DFT results

* monoclinic YAlI (space group C2/m): GAM density of states within about 0.4 eV of the Fermi energy 0.357 states/eV per atom
* tetragonal Ba2IrGaN (space group P4/mmm): SCAN (remark: doubtful: the cell's symmetry or starting geometry may have kept it from a lower structure) density of states within about 0.4 eV of the Fermi energy 0.568 states/eV per atom
* triclinic Ta3Nb2TiC6 (space group P1), neutral carbon self-interstitial (C_i), 24-site supercell: r2SCAN-L density of states within about 0.4 eV of the Fermi energy 0.321 states/eV per atom
* tetragonal Nb2Te (space group P4/nmm), sulfur at the tellurium position (STe), sublattice concentration 1/8: HSE06+D3(BJ) density of states within about 0.4 eV of the Fermi energy 0.454 states/eV per atom
* orthorhombic Ba2CuGa7 (space group C222), tin at the gallium position (SnGa) (site 1 of 5), sublattice concentration 1/21: HSE density of states within about 0.4 eV of the Fermi energy 0.281 states/eV per atom
* monoclinic Ta2PdSe6 (space group C2/m), neutral tantalum-site vacancy (VTa), 27-site supercell: r2SCAN+SOC density of states within about 0.4 eV of the Fermi energy 0.235 states/eV per atom
* B8 AlAs: r2SCAN+rVV10 density of states within about 0.4 eV of the Fermi energy 0.179 states/eV per atom
* B2 RuAl (space group Pm-3m), Pt substituting for Al, 1 in 16: TM density of states within about 0.4 eV of the Fermi energy 0.791 states/eV per atom
* Ti4AgC3 (space group P63/mmc): WC density of states within about 0.4 eV of the Fermi energy 0.475 states/eV per atom
* Ta3Nb5P8 (space group Cm), neutral P-on-Nb antisite (site 2 of 5), 32-atom cell: r²SCAN density of states within about 0.4 eV of the Fermi energy 0.323 states/eV per atom
* monoclinic Ag7Cu2 (space group C2/m), neutral copper-site vacancy (VCu), 36-site supercell: HSE density of states within about 0.4 eV of the Fermi energy 0.245 states/eV per atom
* tetragonal ScZrAl (space group I4mm), hafnium at the zirconium position (HfZr), sublattice concentration 1/9: HSE12s density of states within about 0.4 eV of the Fermi energy 0.584 states/eV per atom
* cubic Ca3InO (space group Pm-3m), sodium at the calcium position (NaCa), x_Na = 8.33%: TASK density of states within about 0.4 eV of the Fermi energy 0.418 states/eV per atom
* rhombohedral MgSc3Fe8 (space group R3m): r²SCAN density of states within about 0.4 eV of the Fermi energy 0.756 states/eV per atom, spin polarisation near the Fermi level -52.17 %, largest single-site spin moment (m_max) 2.599 μB
* trigonal InAl3N2P2 (space group P3m1): LAK density of states within about 0.4 eV of the Fermi energy 0.065 states/eV per atom
* monoclinic Mg3Zn8Al (space group Cm): GGA-PBEsol density of states within about 0.4 eV of the Fermi energy 0.286 states/eV per atom
* orthorhombic MnCu2Ge (space group Cmcm): r²SCAN (remark: doubtful) density of states within about 0.4 eV of the Fermi energy 0.385 states/eV per atom
* rhombohedral Sr2CaAl9 (space group R-3m), neutral aluminum-site vacancy (VAl) (site 1 of 3), 48-site supercell: GGA-PBEsol density of states within about 0.4 eV of the Fermi energy 0.404 states/eV per atom
* RuPtAl4 (space group R-3m), neutral Ru-on-Al antisite (4-fold site), 24-atom cell: DFT-LDA density of states within about 0.4 eV of the Fermi energy 0.527 states/eV per atom
* Zr3CoGe2 (space group Pnma): HSE12 density of states within about 0.4 eV of the Fermi energy 0.390 states/eV per atom
* tetragonal NbMnRu2 (space group P4/mmm): GGA-PBEsol density of states within about 0.4 eV of the Fermi energy 0.656 states/eV per atom, spin polarisation near the Fermi level 25.92 %, largest single-site spin moment (m_max) 3.296 μB
* orthorhombic BaPd2AsSb (space group Fmmm): MS-PBEl density of states within about 0.4 eV of the Fermi energy 0.409 states/eV per atom
* cubic PtBiSb (space group P2_13): GGA-PBEsol density of states within about 0.4 eV of the Fermi energy 0.276 states/eV per atom
* orthorhombic ScAg5 (space group Amm2): TM density of states within about 0.4 eV of the Fermi energy 0.529 states/eV per atom